Simulation summary

Within MACE-MPA-0 (machine-learned potential), monoclinic Ta2NiRh3 intermetallic (C2) is found to have an E_form of -0.42 eV/atom.
Within HSE06+D3(BJ), orthorhombic ordered BiSbS1.5Se1.5 (Pmc21) (remark: doubtful: it includes the strain energy of another functional's geometry) is found to have an E_form of -0.38 eV/atom.
Within GGA-PBEsol, trigonal strontium lead telluride (SrPbTe2) (P-31m) is found to have an E_form of -0.99 eV/atom.
Within rVV10, AlGa5Te6 (Cm) (remark: doubtful: it relaxed to a cell whose proportions differ from the given one's by over 8%) is found to have an E_form of -0.34 eV/atom.
A two-dimensional crystal of rhombohedral Cu2TeCl6 (R-3) (1 layer) was studied in DFT-LDA (remark: doubtful: it includes the strain energy of another functional's geometry), where its E_form equals -0.63 eV/atom.
hexagonal calcium carbide (CaC12) (P6/mmm) was studied in HSE06+D3(BJ) (remark: doubtful: it includes the strain energy of another functional's geometry), where its E_form equals 0.00 eV/atom.
Zr2TaSe6 (R-3) was studied in DFT-LDA (remark: doubtful: it includes the strain energy of another functional's geometry), where its E_form equals -1.15 eV/atom.
Within GGA-PBEsol, orthorhombic potassium sodium phosphide (KNa2P) (Pmmn) is found to have an E_form of -0.29 eV/atom.
tetragonal Ta4Ag7PdCu4 intermetallic (I4mm) was studied in r²SCAN, where its E_form equals 0.19 eV/atom.
orthorhombic ordered Sn0.5SiGe1.5C (Pmm2) was studied in PET-OMat-S (machine-learned potential), where its E_form equals 0.51 eV/atom.
AcLaTl2Te4 (P2/m) was studied in GGA-PBEsol, where its E_form equals -1.08 eV/atom.
Within MACE-MPA-0 (machine-learned potential), bowieite (Rh2S3) is found to have an E_form of -0.44 eV/atom. When Rh2S3 (Pbcn) is measured, the formation enthalpy is -243 kJ/mol (orthorhombic, 298 K).
tetragonal VCo4Al5 intermetallic (P4/mmm) was studied in DFT-LDA (remark: doubtful: it includes the strain energy of another functional's geometry), where its E_form equals -0.53 eV/atom.
Within r²SCAN, Zr7TiCo2Ag6 (I4mm) (remark: doubtful) is found to have an E_form of -0.07 eV/atom.
Within HSE, monoclinic Hg3STe2 (C2) is found to have an E_form of -0.21 eV/atom.
Within OFR2, Ti2Rh (I4/mmm) (remark: doubtful: it includes the strain energy of another functional's geometry) is found to have an E_form of -0.63 eV/atom.